Q: What does r2SCAN+rVV10 give for a slab model of the tetragonal HfO2 (100) surface (P42/nmc, free-standing, 8 cation layers) (indexed on a 3.6 × 3.6 × 5.2 Å cell, at -3% biaxial strain, bare) (remark: not checked against measurements; the film left that phase as it relaxed, and what it became depends on the search)?
A: The mean metal–ligand bond distance ⟨d⟩ in metal layer 1 numbered from the surface and averaged over the two faces is 2.080 Å, the mean metal–ligand bond distance ⟨d⟩ in metal layer 2 numbered from the surface and averaged over the two faces is 2.116 Å, the mean metal–ligand bond distance ⟨d⟩ in metal layer 3 numbered from the surface and averaged over the two faces is 2.122 Å and the mean metal–ligand bond distance ⟨d⟩ in metal layer 4 numbered from the surface and averaged over the two faces is 2.119 Å.

Task: estimate the r2SCAN+rVV10 result for a freestanding ZrO2 membrane with (111) faces and 5 cation layers, derived from the centrosymmetric Pbcn polymorph (indexed on a 5.0 × 5.6 × 5.2 Å cell, with 2 × (O replaced by 2 F) on each face per 48 Å² cell) (remark: not checked against measurements; the Pbcn crystal isn't quite a minimum).
Answer: mean metal–ligand bond distance ⟨d⟩ in metal layer 1 numbered from the surface and averaged over the two faces 2.058 Å, mean metal–ligand bond distance ⟨d⟩ in metal layer 2 numbered from the surface and averaged over the two faces 2.097 Å and mean metal–ligand bond distance ⟨d⟩ in metal layer 3 numbered from the surface and averaged over the two faces 2.096 Å

Task: estimate the r2SCAN+rVV10 result for an unsupported ultrathin film of rutile-phase TiO2 (P42/mnm) consisting of 6 cation planes parallel to (110) (2×1 cell, bare) (remark: not checked against measurements).
Answer: mean metal–ligand bond distance ⟨d⟩ in metal layer 1 numbered from the surface and averaged over the two faces 1.916 Å, mean metal–ligand bond distance ⟨d⟩ in metal layer 2 numbered from the surface and averaged over the two faces 1.941 Å and mean metal–ligand bond distance ⟨d⟩ in metal layer 3 numbered from the surface and averaged over the two faces 1.947 Å

Q: What does r2SCAN+rVV10 give for a free-standing (001) film of 6 cation layers cut from antipolar orthorhombic (Pbca) Hf0.5Zr0.5O2 (indexed on a 10.0 × 5.2 × 5.1 Å cell, Hf and Zr in alternate planes, with 2 H2O taken up on each face per 53 Å² cell) (remark: not checked against measurements)?
A: The mean metal–ligand bond distance ⟨d⟩ in metal layer 1 numbered from the surface and averaged over the two faces is 2.087 Å, the mean metal–ligand bond distance ⟨d⟩ in metal layer 2 numbered from the surface and averaged over the two faces is 2.141 Å and the mean metal–ligand bond distance ⟨d⟩ in metal layer 3 numbered from the surface and averaged over the two faces is 2.141 Å.